- amorphous InGaZnO4, O atom (bonded to 3 In; 3.67 Å from the defect) at an O vacancy holding two H (charge +2; as one H on metal and a hydroxyl; the missing O was bonded to 2 In, 1 Ga and 1 Zn; nearest metals Ga at 2.0 Å, In at 2.2 Å, Zn at 2.5 Å, In at 2.5 Å and Zn at 3.2 Å): DFT-r2SCAN (remark: such values missed their lab check; a learned potential made the glass) quadrupole coupling C_Q of ¹⁷O 5.45 MHz, field-gradient asymmetry η 0.44